Calculated properties

ordered CuW$_{0.5}$Mo$_{0.5}$O$_4$ (P1) / r²SCAN / bulk modulus: 111 GPa
SrLa3Al4O12 (P4/mmm) / r²SCAN / bulk modulus: 201 GPa
ordered Li$_3$In$_{0.25}$Al$_{0.75}$Sb$_2$ (P-4) / r2SCAN+rVV10 / bulk modulus: 36 GPa
RbHf$_{12}$B$_{16}$Bi$_7$ (P3m1) / r2SCAN+rVV10 / bulk modulus: 58 GPa
PdCa$_2$KSbO$_6$ (C2/c) / r2SCAN+rVV10 / bulk modulus: 78 GPa
Al$_3$IrTa$_2$ (P4/mmm) / r²SCAN / bulk modulus: 186 GPa
Ga$_2$CuLiO$_4$ (P-3m1) / r²SCAN / bulk modulus: 151 GPa
Sn$_2$InCuCo$_3$Nb$_3$ (Imm2) / r²SCAN / bulk modulus: 170 GPa
CsBaSr2Ge4 (Pmmn) / r²SCAN / bulk modulus: 26 GPa
Al$_3$Cu$_2$ (P-3m1) / r²SCAN / bulk modulus: 118 GPa
Th$_2$K$_2$O$_5$ (C2/m) / GGA-PBEsol / bulk modulus: 61 GPa
SnAs$_2$ (Pnnm) / r²SCAN / bulk modulus: 58 GPa
Cd2Sn2As3P (C2) / r2SCAN+rVV10 / bulk modulus: 60 GPa
In$_4$CdAs$_4$Te (I-4) / r2SCAN+rVV10 / bulk modulus: 55 GPa
ZrThSc$_3$CN$_4$ (C2/m) / r²SCAN / bulk modulus: 177 GPa
Tl$_2$Cu$_2$Nb$_3$ (P4/mmm) / r²SCAN / bulk modulus: 95 GPa